dissociation of adsorbed N₂H₄ to adsorbed NH₂NH and H on Ru(0001) with 1.9 preadsorbed acetylacetonate ligands per nm², 1.59 nm² cell, acac: acetylacetonate
functional: r2SCAN+rVV10//rev-vdW-DF2
remark: not checked against measurements
reaction energy (each species adsorbed separately): 0.08 eV